DFT results

1. ordered Hf<sub>0.75</sub>Ti<sub>0.25</sub>RhAs (Pm): DFT-HSE06 atomic volume 16 Å^3/atom
2. TiFe<sub>4</sub>Ir (F-43m), +2.4% uniaxial strain along [001]: DFT-r2SCAN (remark: doubtful) atomic volume 13 Å^3/atom